Relaxed structures from a DFT study of the P vacancy at the perfect screw dislocation in InP (F-43m)

They can include metastable forms and reference structures, such as a clean host or a free molecule. Learned potentials proposed many of the starting structures, and made any amorphous part.

The defect in the dipole's cell (In288P287, charge -1), relaxed in r2SCAN:
575
Lattice="22.1075 -20.4519 2.0873 21.4886 20.4519 -2.0897 0 0 16.707" pbc="T T T"
In 31.323 10.631 -1.014
P 14.385 9.755 -0.843
P 28.905 9.81 -0.801
In 14.387 7.194 -0.728
In 16.799 10.603 -0.656
P 19.255 6.374 -0.55
P 26.507 6.406 -0.606
P 21.651 9.801 -0.573
In 24.063 10.67 -0.612
P 16.794 13.158 -0.632
In 26.463 14.101 -0.636
In 21.665 7.243 -0.524
P 24.051 13.23 -0.54
In 19.2 14.027 -0.521
In 19.288 3.821 -0.387
P 19.178 16.58 -0.36
In 21.577 17.461 -0.327
In 35.136 0.322 -0.025
In 42.336 0.411 0.017
P 21.476 20.008 -0.029
In 6.014 0.495 0.11
In 31.331 0.557 0.294
P 26.765 -3.799 0.397
In 14.7 -3.076 0.411
P 5.914 3.035 0.417
In 29.181 -2.912 0.491
In 37.401 3.756 0.485
P 12.348 -4.05 0.74
P 35.016 2.853 0.703
In 8.323 3.85 0.676
P 31.634 -7.2 0.838
In 12.285 -6.57 0.824
P 8.328 6.417 0.776
In 32.554 7.237 0.951
P 10.748 9.782 1
P 32.552 9.8 1.047
In 10.745 7.219 1.119
P 9.838 -7.258 1.189
In 34.027 -6.321 1.187
In 13.171 10.601 1.22
P 33.993 -3.738 1.255
P 30.114 6.512 1.273
In 27.703 10.681 1.319
P 13.232 2.893 1.373
In 30.123 3.98 1.36
P 15.613 6.349 1.399
P 18.017 9.763 1.449
P 27.7 13.25 1.413
P 11.152 -0.613 1.523
In 18.027 7.205 1.52
In 25.297 7.267 1.487
P 25.286 9.828 1.462
In 20.427 10.631 1.514
In 15.58 14 1.452
P 4.941 -3.79 1.647
In 36.431 -3.031 1.625
In 7.339 -2.881 1.569
P 27.746 3.016 1.648
In 15.63 3.788 1.573
P 22.884 6.398 1.569
P 20.413 13.188 1.567
In 22.821 14.059 1.567
P 20.504 2.964 1.731
In 22.91 3.84 1.724
P 22.785 16.614 1.745
In 13.464 0.384 2.002
In 20.609 0.419 2.05
In 27.727 0.451 1.991
P 18.212 -0.465 2.105
P 36.321 -0.496 2.071
P 25.349 -0.417 2.065
In 2.368 0.45 2.085
In 38.727 0.391 2.111
P 7.229 -0.359 2.177
P 20.795 -17.492 2.41
In 23.195 -16.606 2.416
P 23.107 -3.837 2.381
In 18.287 -3.015 2.38
In 25.512 -2.953 2.432
P 15.887 -3.893 2.525
P 38.661 2.929 2.526
In 4.711 3.873 2.522
P 23.177 -14.049 2.566
In 18.329 -13.261 2.617
In 25.584 -13.178 2.642
In 20.737 -9.826 2.614
P 20.73 -7.267 2.556
In 23.137 -6.39 2.559
P 15.922 -14.129 2.731
P 18.329 -10.699 2.674
P 25.589 -10.617 2.666
P 28.006 -7.177 2.708
In 15.896 -6.45 2.667
P 30.465 -3.746 2.686
In 11.039 -3.022 2.7
In 27.997 -9.735 2.804
P 9.55 3.122 2.837
In 13.489 -9.859 2.896
P 13.492 -7.302 2.927
In 30.428 -6.316 2.885
In 33.795 3.789 2.867
P 33.785 6.358 2.985
In 9.479 0.586 3.089
In 31.274 0.621 3.174
In 31.334 10.671 3.173
P 35.282 -7.297 3.25
In 8.629 -6.338 3.322
P 11.982 6.348 3.26
In 32.854 -2.989 3.449
P 31.355 3.158 3.425
In 11.986 3.776 3.386
In 28.904 7.304 3.402
P 14.38 9.763 3.358
P 28.909 9.861 3.403
P 8.664 -3.761 3.519
In 14.393 7.202 3.46
In 16.798 10.604 3.526
In 26.463 14.084 3.535
P 19.248 6.356 3.626
P 26.499 6.437 3.581
P 21.649 9.789 3.601
In 24.062 10.657 3.564
P 16.79 13.159 3.556
P 24.052 13.217 3.632
P 37.686 -3.902 3.683
P 16.858 2.925 3.713
In 26.522 3.879 3.714
In 21.66 7.229 3.651
In 19.196 14.031 3.663
In 3.698 -2.956 3.783
In 40.079 -3.02 3.834
P 24.121 3.002 3.834
In 19.272 3.797 3.794
P 19.165 16.585 3.835
In 21.563 17.468 3.863
P 40.011 -0.473 4.137
P 29.034 -0.345 4.084
In 16.91 0.386 4.134
In 24.189 0.456 4.14
P 14.468 -0.484 4.249
P 3.519 -0.42 4.17
P 21.811 -0.444 4.157
In 42.394 0.414 4.18
P 21.447 20.013 4.191
In 35.276 0.392 4.27
In 5.894 0.451 4.253
P 24.418 -17.455 4.486
In 19.574 -16.649 4.529
P 19.499 -3.873 4.478
In 21.899 -2.991 4.45
In 19.522 -6.427 4.642
P 26.745 -3.783 4.567
In 14.639 -3.031 4.588
In 29.146 -2.87 4.642
P 5.935 3.015 4.598
P 19.556 -14.09 4.689
P 26.798 -14.024 4.736
In 21.961 -13.213 4.663
P 21.957 -10.654 4.705
In 24.366 -9.779 4.741
P 17.119 -7.301 4.741
P 24.36 -7.22 4.667
P 32.963 -0.609 4.671
In 37.436 3.775 4.669
In 17.122 -9.858 4.777
In 26.77 -6.34 4.76
In 14.714 -13.279 4.855
In 29.206 -13.17 4.919
P 14.718 -10.723 4.941
P 29.207 -10.616 4.908
P 12.197 -3.776 4.891
P 35.039 2.899 4.877
In 8.319 3.961 4.899
P 31.634 -7.249 5.013
In 12.234 -6.371 4.995
P 8.311 6.494 4.968
In 31.628 -9.805 5.135
In 32.548 7.213 5.118
P 10.749 9.79 5.182
P 32.549 9.781 5.217
In 10.751 7.23 5.296
P 9.835 -7.212 5.375
In 34.084 -6.556 5.355
P 34.15 -4.042 5.405
In 13.171 10.597 5.441
P 30.125 6.436 5.459
In 27.687 10.691 5.518
P 13.214 2.829 5.587
In 30.126 3.872 5.564
P 15.607 6.321 5.581
P 18.018 9.752 5.625
P 25.277 9.825 5.648
P 27.68 13.249 5.604
In 15.579 13.992 5.649
In 7.363 -2.927 5.719
In 18.021 7.192 5.696
In 25.287 7.265 5.68
In 20.429 10.626 5.688
P 20.424 13.184 5.739
In 22.832 14.061 5.739
P 4.952 -3.81 5.816
In 36.497 -3.077 5.795
P 27.719 3.042 5.821
In 15.616 3.754 5.764
P 22.877 6.4 5.752
P 20.506 2.963 5.911
In 22.911 3.844 5.91
P 22.805 16.618 5.914
In 9.457 0.55 6.043
In 27.805 0.501 6.132
P 18.21 -0.476 6.21
P 36.558 -0.548 6.226
P 25.41 -0.398 6.244
In 20.6 0.416 6.208
P 7.116 -0.419 6.303
In 2.354 0.448 6.311
In 38.889 0.384 6.295
In 13.36 0.346 6.435
In 18.274 -3.022 6.542
P 20.805 -17.492 6.589
In 23.201 -16.61 6.591
P 23.113 -3.83 6.568
In 25.515 -2.937 6.613
P 23.182 -14.053 6.743
P 20.734 -7.261 6.741
In 23.142 -6.385 6.741
P 15.876 -3.908 6.659
P 38.684 2.917 6.701
In 4.705 3.872 6.678
In 18.337 -13.251 6.797
In 25.587 -13.179 6.821
P 25.581 -10.623 6.842
In 20.741 -9.819 6.797
In 15.893 -6.464 6.828
P 30.398 -3.802 6.816
P 15.931 -14.116 6.92
P 18.334 -10.69 6.86
P 27.984 -7.209 6.875
P 32.971 -0.632 6.923
In 13.482 -9.866 7.034
In 27.993 -9.765 6.974
P 13.48 -7.306 7.025
In 30.399 -6.356 7.041
P 9.54 2.987 6.967
In 11.043 -3.13 7.134
In 33.756 3.756 7.063
P 33.77 6.332 7.157
In 32.837 -3.143 7.363
P 11.968 6.345 7.435
In 31.324 10.634 7.35
P 35.276 -7.304 7.512
In 8.607 -6.356 7.519
In 11.939 3.779 7.539
P 14.391 9.736 7.546
P 11.152 -0.612 7.613
P 31.35 2.978 7.599
In 14.39 7.178 7.641
In 28.911 7.268 7.572
P 28.902 9.827 7.579
P 8.614 -3.795 7.735
In 16.804 10.592 7.706
In 24.062 10.671 7.746
P 16.803 13.145 7.736
In 26.463 14.102 7.724
P 19.254 6.373 7.806
P 26.5 6.42 7.766
In 21.664 7.243 7.833
P 21.651 9.8 7.782
P 24.052 13.23 7.816
In 19.207 14.022 7.836
P 37.667 -3.914 7.905
P 16.888 2.936 7.898
In 26.531 3.861 7.929
In 40.054 -3.02 8.032
In 3.718 -2.944 7.95
P 24.123 2.996 8.019
In 19.289 3.82 7.972
P 19.182 16.573 8.003
In 21.577 17.457 8.031
In 35.151 0.271 8.234
P 3.617 -0.404 8.349
P 21.804 -0.433 8.339
P 28.916 -0.418 8.275
In 17.108 0.407 8.309
In 24.213 0.448 8.32
P 21.482 20.002 8.342
P 14.775 -0.533 8.402
P 39.941 -0.486 8.422
In 42.328 0.405 8.407
In 31.27 0.522 8.443
In 6.016 0.495 8.466
In 21.888 -2.982 8.629
P 24.409 -17.453 8.672
In 19.585 -16.642 8.71
P 19.483 -3.864 8.653
P 26.738 -3.805 8.741
In 21.965 -13.215 8.84
P 24.359 -7.229 8.846
In 19.51 -6.422 8.821
In 14.702 -3.076 8.768
In 29.147 -2.925 8.827
P 5.915 3.036 8.774
In 37.394 3.727 8.826
P 19.561 -14.088 8.866
P 26.8 -14.022 8.917
P 21.959 -10.657 8.884
In 24.367 -9.784 8.922
P 17.101 -7.294 8.922
In 26.768 -6.355 8.936
In 14.695 -13.271 9.035
In 17.106 -9.856 8.958
P 35.008 2.795 9.019
In 8.324 3.853 9.031
In 29.202 -13.147 9.13
P 14.69 -10.702 9.117
P 29.209 -10.594 9.097
P 12.35 -4.049 9.096
P 8.329 6.421 9.133
P 31.623 -7.221 9.183
In 12.287 -6.569 9.182
In 31.635 -9.784 9.316
In 32.559 7.201 9.299
P 10.747 9.792 9.358
P 32.552 9.77 9.399
P 9.839 -7.255 9.548
In 34.023 -6.379 9.538
In 10.746 7.226 9.476
P 34.004 -3.802 9.566
P 30.138 6.418 9.634
In 13.165 10.624 9.59
P 13.232 2.893 9.73
In 30.179 3.863 9.725
In 27.698 10.688 9.693
P 15.615 6.345 9.766
P 18.02 9.76 9.811
P 25.282 9.832 9.823
P 27.699 13.254 9.776
In 15.58 14.018 9.802
In 7.341 -2.879 9.924
P 11.152 -0.613 9.876
In 15.63 3.785 9.932
P 22.88 6.4 9.929
In 18.028 7.203 9.877
In 25.29 7.272 9.856
In 20.429 10.63 9.871
P 20.417 13.186 9.925
In 22.823 14.059 9.923
P 4.944 -3.79 10.003
In 36.423 -2.991 9.958
P 27.767 2.997 10.004
P 20.504 2.963 10.091
In 22.909 3.843 10.091
P 22.789 16.612 10.101
P 25.424 -0.408 10.445
In 13.462 0.384 10.357
In 20.61 0.418 10.419
In 27.833 0.44 10.405
In 2.37 0.451 10.445
P 18.213 -0.467 10.466
P 36.087 -0.519 10.493
P 7.236 -0.357 10.531
In 38.537 0.334 10.493
P 23.113 -3.835 10.739
In 18.287 -3.018 10.738
P 20.789 -17.496 10.78
In 23.19 -16.608 10.779
In 25.52 -2.949 10.794
P 23.175 -14.051 10.926
P 20.73 -7.27 10.912
In 23.138 -6.389 10.916
P 15.887 -3.898 10.882
P 38.604 2.886 10.89
In 4.713 3.879 10.879
In 18.321 -13.274 10.971
In 25.583 -13.176 10.999
P 18.325 -10.71 11.029
P 25.59 -10.615 11.022
In 20.733 -9.83 10.97
In 15.894 -6.456 11.024
P 30.434 -3.735 11.006
P 15.914 -14.153 11.081
P 28.008 -7.169 11.057
In 11.038 -3.022 11.055
In 27.998 -9.729 11.157
In 30.434 -6.31 11.228
P 9.553 3.127 11.191
In 33.779 3.725 11.218
In 13.485 -9.874 11.253
P 13.49 -7.315 11.284
In 31.671 0.226 11.333
P 33.777 6.302 11.332
In 9.484 0.591 11.443
In 31.333 10.653 11.523
P 35.273 -7.268 11.626
In 32.806 -2.781 11.598
P 11.983 6.356 11.615
In 8.628 -6.338 11.68
P 31.416 2.843 11.724
In 11.988 3.783 11.741
In 28.926 7.255 11.749
P 14.378 9.782 11.718
In 14.391 7.217 11.819
P 28.915 9.822 11.753
P 8.664 -3.761 11.875
P 26.507 6.422 11.934
In 16.798 10.615 11.88
In 24.058 10.661 11.923
P 16.785 13.171 11.908
In 26.46 14.091 11.892
P 37.664 -3.888 12.029
P 19.246 6.355 11.983
In 21.655 7.233 12.008
P 21.648 9.791 11.958
P 24.051 13.22 11.99
In 19.194 14.034 12.015
In 3.7 -2.954 12.137
P 16.856 2.921 12.069
In 19.268 3.798 12.149
In 26.542 3.862 12.07
In 40.06 -3.023 12.186
P 24.134 2.995 12.189
P 19.161 16.588 12.183
In 21.56 17.468 12.212
P 29.266 -0.36 12.437
P 39.959 -0.476 12.466
P 3.53 -0.419 12.523
P 21.838 -0.444 12.515
In 16.902 0.383 12.489
In 24.227 0.447 12.505
In 42.351 0.41 12.524
P 21.447 20.014 12.519
P 14.461 -0.488 12.603
In 5.902 0.456 12.606
P 24.42 -17.454 12.844
P 19.504 -3.877 12.834
In 21.905 -2.991 12.809
In 19.526 -16.679 12.889
P 26.763 -3.784 12.922
In 14.635 -3.035 12.942
In 34.542 0.223 12.917
P 19.534 -14.114 13.045
In 21.942 -13.226 13.019
P 24.366 -7.222 13.022
In 19.52 -6.433 12.998
In 29.168 -2.874 13.014
P 5.942 3.02 12.95
In 37.342 3.683 13.033
P 26.804 -14.016 13.092
P 21.951 -10.663 13.06
In 17.113 -9.874 13.133
In 24.362 -9.782 13.097
P 17.116 -7.314 13.096
In 26.779 -6.339 13.118
In 14.702 -13.315 13.212
P 12.195 -3.783 13.245
In 29.211 -13.154 13.273
P 14.71 -10.753 13.296
P 29.217 -10.596 13.261
In 12.231 -6.38 13.349
P 34.914 2.823 13.288
In 8.325 3.972 13.251
P 8.318 6.506 13.32
P 31.637 -7.203 13.364
In 31.637 -9.767 13.488
In 32.548 7.183 13.467
P 10.75 9.816 13.532
In 10.755 7.251 13.647
P 32.546 9.757 13.565
P 9.834 -7.227 13.727
In 34.049 -6.37 13.664
P 34.062 -3.809 13.669
P 30.149 6.324 13.778
In 13.156 10.674 13.771
P 13.214 2.83 13.939
In 30.196 3.725 13.868
P 15.608 6.323 13.931
In 27.689 10.684 13.856
In 18.02 7.197 14.049
In 25.288 7.259 14.026
P 18.017 9.757 13.977
P 25.278 9.821 13.998
In 20.428 10.63 14.043
P 27.68 13.243 13.952
In 15.568 14.023 13.989
In 36.47 -3.009 14.123
In 7.364 -2.925 14.073
In 15.615 3.756 14.116
P 22.877 6.399 14.102
P 20.421 13.188 14.092
In 22.829 14.065 14.093
P 4.952 -3.806 14.171
P 27.751 3.003 14.159
P 20.506 2.962 14.26
In 22.911 3.843 14.254
P 22.802 16.621 14.264
In 9.459 0.554 14.396
P 36.422 -0.494 14.543
In 20.596 0.414 14.549
In 27.933 0.465 14.473
P 18.207 -0.48 14.558
P 25.493 -0.399 14.588
In 38.787 0.382 14.59
P 7.12 -0.416 14.657
In 2.354 0.45 14.653
In 13.356 0.346 14.788
P 20.787 -17.497 14.941
In 23.187 -16.612 14.942
P 23.128 -3.83 14.923
In 18.272 -3.026 14.893
P 15.875 -3.913 15.011
In 25.536 -2.938 14.972
In 4.707 3.875 15.027
P 23.179 -14.054 15.095
In 20.728 -9.833 15.15
P 20.734 -7.27 15.094
In 23.144 -6.388 15.095
P 38.656 2.911 15.059
In 18.299 -13.287 15.151
In 25.586 -13.174 15.174
P 18.32 -10.718 15.213
P 25.589 -10.615 15.195
P 28.009 -7.186 15.232
In 15.889 -6.47 15.18
P 30.455 -3.747 15.187
P 15.892 -14.182 15.279
In 28.003 -9.745 15.329
P 9.542 2.992 15.319
In 13.477 -9.881 15.386
P 13.476 -7.318 15.377
In 30.424 -6.303 15.406
P 33.053 -0.389 15.437
In 11.041 -3.13 15.486
In 33.718 3.776 15.455
P 33.762 6.351 15.53
In 32.868 -2.891 15.728
P 35.243 -7.207 15.822
P 11.969 6.351 15.782
In 8.606 -6.359 15.868
In 11.941 3.784 15.89
In 28.92 7.246 15.868
P 11.151 -0.613 15.966
P 31.329 2.995 16.025
P 8.613 -3.798 16.087
P 37.647 -3.882 16.233
P 16.889 2.935 16.247
In 3.716 -2.941 16.303
In 26.541 3.846 16.255
In 40.046 -3.016 16.375
P 24.126 2.993 16.357
In 24.208 0.444 16.624
P 39.945 -0.472 16.696
P 3.613 -0.402 16.695
P 21.8 -0.436 16.671
P 28.976 -0.403 16.668
In 17.106 0.406 16.657
P 14.774 -0.534 16.752
P 24.411 -17.451 17.017
P 19.483 -3.866 17.003
In 21.888 -2.983 16.975
In 19.56 -16.649 17.058
P 19.551 -14.093 17.217
In 21.957 -13.218 17.189
P 21.958 -10.659 17.235
P 24.366 -7.227 17.199
In 19.51 -6.424 17.17
P 26.804 -14.018 17.267
In 17.104 -9.858 17.308
In 24.367 -9.783 17.272
P 17.101 -7.295 17.272
In 26.777 -6.35 17.291
In 14.688 -13.273 17.388
In 29.206 -13.14 17.482
P 14.689 -10.703 17.47
P 29.215 -10.585 17.451
In 31.639 -9.766 17.672
